DFT results

Q: What does r²SCAN give for cubic Nb3Ru (No. 223)?
A: The intraband plasma frequency Ωp is 4.8 eV, the root mean square electron velocity on the Fermi surface is 0.43 ×10⁶ m/s, the N(EF) for both spins is 0.81 per eV per atom, the λe-ph is 0.53, the transport electron-phonon coupling constant is 0.56 and the λtr-weighted median phonon energy is 20 meV.

Q: What does r²SCAN give for orthorhombic LaPdGa (No. 62)?
A: The intraband plasma frequency Ωp is 2.7 eV, the root mean square electron velocity on the Fermi surface is 0.36 ×10⁶ m/s, the logarithmic average phonon frequency ω_log is 7.8 meV, the Allen–Dynes root-mean-square phonon frequency ω2 is 10 meV, the λ⟨ω²⟩ is 62 meV² and the phonon energy ħω where cumulative λ(ω) reaches λ/2 is 8.2 meV.

Q: What does PBEsol give for L12 CoPt3?
A: The ωp for majority-spin electrons is 5.0 eV, the majority-spin DOS at EF is 0.44 per eV per atom, the electron-phonon coupling strength in the majority-spin channel is 0.29, the spin-resolved λtr for the majority channel is 0.28, the ωp for minority-spin electrons is 4.7 eV and the minority-spin DOS at EF is 0.91 per eV per atom.

Q: What does r²SCAN give for Sr3Al2Ge2 (Immm)?
A: The intraband plasma frequency Ωp is 2.3 eV, the root mean square electron velocity on the Fermi surface is 0.47 ×10⁶ m/s, the N(EF) for both spins is 0.27 per eV per atom, the λe-ph is 0.29, the transport electron-phonon coupling constant is 0.31 and the λtr-weighted median phonon energy is 16 meV.

Task: estimate the r²SCAN result for La2Mg4RhAg (Amm2).
Answer: intraband plasma frequency Ωp 3.0 eV, root mean square electron velocity on the Fermi surface 0.40 ×10⁶ m/s, N(EF) for both spins 0.52 per eV per atom, λe-ph 0.36, transport electron-phonon coupling constant 0.37 and λtr-weighted median phonon energy 9.1 meV

Q: What does r²SCAN give for D011 nickel trialuminide?
A: The plasma frequency along the a axis is 4.7 eV, the ωp (E ∥ b) is 5.4 eV and the c-axis plasma frequency is 4.8 eV.

Task: estimate the PBEsol + spin-orbit coupling result for rhombohedral GeSbTe3 (No. 160).
Answer: intraband plasma frequency Ωp 4.8 eV, root mean square electron velocity on the Fermi surface 0.69 ×10⁶ m/s, logarithmic average phonon frequency ω_log 7.7 meV, Allen–Dynes root-mean-square phonon frequency ω2 10 meV, λ⟨ω²⟩ 62 meV² and phonon energy ħω where cumulative λ(ω) reaches λ/2 8.3 meV

Task: estimate the r²SCAN result for hexagonal Sc3P2Te (No. 194).
Answer: intraband plasma frequency Ωp 3.0 eV, root mean square electron velocity on the Fermi surface 0.52 ×10⁶ m/s, N(EF) for both spins 0.27 per eV per atom, λe-ph 0.13, transport electron-phonon coupling constant 0.16 and λtr-weighted median phonon energy 26 meV

Task: estimate the r²SCAN result for cubic CuIr2S4.
Answer: intraband plasma frequency Ωp 2.3 eV, root mean square electron velocity on the Fermi surface 0.26 ×10⁶ m/s, logarithmic average phonon frequency ω_log 15 meV, Allen–Dynes root-mean-square phonon frequency ω2 22 meV, λ⟨ω²⟩ 300 meV² and phonon energy ħω where cumulative λ(ω) reaches λ/2 13 meV

Q: What does PBEsol give for Hf2Co21B6 (Fm-3m)?
A: The ωp for majority-spin electrons is 2.1 eV, the majority-spin DOS at EF is 0.17 per eV per atom, the electron-phonon coupling strength in the majority-spin channel is 0.13, the spin-resolved λtr for the majority channel is 0.13, the ωp for minority-spin electrons is 1.5 eV and the minority-spin DOS at EF is 0.63 per eV per atom.

Q: What does r²SCAN give for tetragonal LaCuSb2 (No. 129)?
A: The plasma frequency along the a axis is 5.7 eV and the c-axis plasma frequency is 1.5 eV.

Q: What does r²SCAN give for tetragonal ZrGa (No. 141)?
A: The intraband plasma frequency Ωp is 3.3 eV, the root mean square electron velocity on the Fermi surface is 0.41 ×10⁶ m/s, the N(EF) for both spins is 0.46 per eV per atom, the λe-ph is 0.26, the transport electron-phonon coupling constant is 0.30 and the λtr-weighted median phonon energy is 17 meV.

Task: estimate the PBEsol + spin-orbit coupling result for Sn4P3 (R-3m).
Answer: plasma frequency along the a axis 5.5 eV and c-axis plasma frequency 3.7 eV

Task: estimate the r²SCAN result for rhombohedral Li5Tl2 (No. 166).
Answer: plasma frequency along the a axis 5.9 eV and c-axis plasma frequency 5.6 eV

Task: estimate the r²SCAN result for hexagonal YHg3 (No. 194).
Answer: intraband plasma frequency Ωp 5.2 eV, root mean square electron velocity on the Fermi surface 0.73 ×10⁶ m/s, logarithmic average phonon frequency ω_log 6.5 meV, Allen–Dynes root-mean-square phonon frequency ω2 8.6 meV, λ⟨ω²⟩ 45 meV² and phonon energy ħω where cumulative λ(ω) reaches λ/2 6.3 meV

Q: What does r²SCAN give for Cu5Si (P-62m)?
A: The intraband plasma frequency Ωp is 7.2 eV, the root mean square electron velocity on the Fermi surface is 0.86 ×10⁶ m/s, the logarithmic average phonon frequency ω_log is 17 meV, the Allen–Dynes root-mean-square phonon frequency ω2 is 22 meV, the λ⟨ω²⟩ is 160 meV² and the phonon energy ħω where cumulative λ(ω) reaches λ/2 is 17 meV.

Q: What does r²SCAN give for cubic PdGa (No. 198)?
A: The intraband plasma frequency Ωp is 4.7 eV, the root mean square electron velocity on the Fermi surface is 0.70 ×10⁶ m/s, the logarithmic average phonon frequency ω_log is 14 meV, the Allen–Dynes root-mean-square phonon frequency ω2 is 16 meV, the λ⟨ω²⟩ is 73 meV² and the phonon energy ħω where cumulative λ(ω) reaches λ/2 is 14 meV.

Task: estimate the PBEsol + spin-orbit coupling result for tetragonal BaPdSn3 (No. 107).
Answer: intraband plasma frequency Ωp 4.4 eV, root mean square electron velocity on the Fermi surface 0.75 ×10⁶ m/s, logarithmic average phonon frequency ω_log 10 meV, Allen–Dynes root-mean-square phonon frequency ω2 12 meV, λ⟨ω²⟩ 50 meV² and phonon energy ħω where cumulative λ(ω) reaches λ/2 10 meV

Q: What does PBEsol + spin-orbit coupling give for orthorhombic Y2RuIrIn (No. 44)?
A: The intraband plasma frequency Ωp is 2.9 eV, the root mean square electron velocity on the Fermi surface is 0.35 ×10⁶ m/s, the N(EF) for both spins is 0.56 per eV per atom, the λe-ph is 0.44, the transport electron-phonon coupling constant is 0.42 and the λtr-weighted median phonon energy is 13 meV.

Q: What does r²SCAN give for tetragonal CsRu2As2 (No. 139)?
A: The plasma frequency along the a axis is 3.6 eV and the c-axis plasma frequency is 1.4 eV.

Q: What does r²SCAN give for beta-diniobium carbide?
A: The intraband plasma frequency Ωp is 3.1 eV, the root mean square electron velocity on the Fermi surface is 0.39 ×10⁶ m/s, the N(EF) for both spins is 0.35 per eV per atom, the λe-ph is 0.33, the transport electron-phonon coupling constant is 0.33 and the λtr-weighted median phonon energy is 23 meV.

Q: What does r²SCAN give for SrAl4 (I4/mmm)?
A: The intraband plasma frequency Ωp is 4.4 eV, the root mean square electron velocity on the Fermi surface is 0.83 ×10⁶ m/s, the N(EF) for both spins is 0.24 per eV per atom, the λe-ph is 0.35, the transport electron-phonon coupling constant is 0.38 and the λtr-weighted median phonon energy is 14 meV.

Q: What does r²SCAN give for BaSrPd2In4 (Amm2)?
A: The plasma frequency along the a axis is 4.0 eV, the ωp (E ∥ b) is 3.9 eV and the c-axis plasma frequency is 3.7 eV.

Q: What does r²SCAN give for hexagonal Mo2Ga2C (No. 194)?
A: The plasma frequency along the a axis is 4.2 eV and the c-axis plasma frequency is 1.4 eV.